Calculated properties

| Formula | Space group | Method | Volume [Å³ per atom] |
|---|---|---|---|
| Ti₂TaMoNi₂ | #99 | r2SCAN | 14 |